Computed values

Q: What does r2SCAN give for GaSn7 (P-43m, no. 215)?
A: The ΔE_f is 0.0 eV per atom.

Task: estimate the r2SCAN result for Ni4Ru2Rh (I4/mmm).
Answer: ΔE_f 0.1 eV per atom

Q: What does r²SCAN+U give for CoPtO3 (R-3)?
A: The ΔE_f is -0.9 eV per atom.

Task: estimate the r2SCAN result for Sc2TcAg (P4/mmm).
Answer: ΔE_f -0.3 eV per atom